DFT results

Calculations on an Al–vacancy defect pair (Al_Mg–V_Mg) in magnesia (charge +1, spin 1, about C2v symmetry, nucleus: Mg with 6 O at 2.05 to 2.14 Å, 2.14 Å from the atom with the most spin, mean of 4 alike) with DD-PBE0 on HSE06 geometries (remark: the isotropic part lacks core polarization) yield a ²⁵Mg isotropic hyperfine coupling constant of 1.03 MHz and an anisotropic ²⁵Mg hyperfine coupling constant b (A∥ = a + 2b) of -0.12 MHz.
With transition-state theory on r²SCAN+rVV10, we obtain for the reaction Si-N + HBr → Si-Br + H-N of one molecule with one Si-N bond in amorphous Si4O5N2 (at one 1.73 Å bond picked as typical, with the attacked Si bonded to 2 O and 2 N, and the leaving N to 3 Si at angles of 107° and 129° to the bond) (remark: not checked against measurements; a learned potential made the glass; may be several orders of magnitude too high; the highest of 2 saddles; the attacked bond doesn't fully break; no tunnelling or back reaction) a base-10 logarithm of the unimolecular rate constant in s⁻¹ for reaction of the pre-reactive complex at 25 °C of -21.5 and a common logarithm of the rate per bond in s⁻¹ at sorption equilibrium with 1 bar of gas at 25 °C of -22.2.
Calculations on C replacing O (C_O) in rutile stannic oxide (P4_2/mnm) (defect charge -1, spin moment 1 μ_B, 1×10²⁰ defects per cm³, phonon-electron scattering not included) with PBEsol (partly with r²SCAN force constants) + T-matrix and Boltzmann transport (remark: the same calculation in r2SCAN missed its lab check on dopants that give free carriers; the defect's scattering is probably a little low; leaves out scattering by the defect's spin or reorientation) yield a κ_L (⊥ c, 300 K) of 30.0 W m-1 K-1 and a c-axis lattice thermal conductivity κ_L at 300 K of 43.6 W m-1 K-1.
Calculations on gaseous MoCl5(OSiMe3) (name: pentachloro(trimethylsiloxo)molybdenum) with ωB97M-V//ωB97X-D3(BJ) (remark: the ion is at best metastable) yield an energy change on structural relaxation of the cation after vertical ionization of -1.11 eV.